Calculated properties

- SrMn₂N₂ in I4/mmm, tetragonal: r2SCAN volume 13.4 Å³ per atom
- MgCuAs in P4/nmm, tetragonal: r²SCAN+rVV10 magnetic moment 0.00 μB per atom